{"compound": "a-HfO2 with an OH site density of 6.7 sites/nm²", "system": "reaction SiMe2(nOct)(NMe2) → SiMe2(nOct)* + NMe2* (SiMe2(nOct)(NMe2) = (dimethylamino)dimethyl(octyl)silane), lateral cell area: 2.39 nm²", "method": "r²SCAN+rVV10", "remark": "one patch of a glass that a learned potential made", "dTS(Si–O) of the bond formed in the reaction [angstrom]": 1.81, "dTS(N–Hf) of the bond formed in the reaction [angstrom]": 2.24, "Si–N separation at the saddle point for the bond that breaks [angstrom]": 2.50, "lower bound on the magnitude of the imaginary vibrational frequency at the transition state [cm^-1]": 94}
{"compound": "amorphous SiO2 with 4.1 OH per nm²", "system": "reaction C6H15Si* + H2O → C6H16OSi + H* at a full inhibitor layer of butyl(dimethylamino)dimethylsilane (bound by SiMe2(nBu)(NMe2) + H* → SiC6H15* + C2H7N; 2.1 per nm²), 1.45 nm² cell", "method": "r²SCAN+rVV10", "remark": "one patch of a glass that a learned potential made; the slab has a lower form", "dTS(Si–O) of the bond formed in the reaction [angstrom]": 1.83, "dTS(H–O) of the bond formed in the reaction [angstrom]": 2.14, "O–H separation at the saddle point for the bond that breaks [angstrom]": 0.98, "Si–O separation at the saddle point for the bond that breaks [angstrom]": 2.48, "lower bound on the magnitude of the imaginary vibrational frequency at the transition state [cm^-1]": 89, "zero-point energy difference between the transition state and the separated reactants [eV]": 0.12}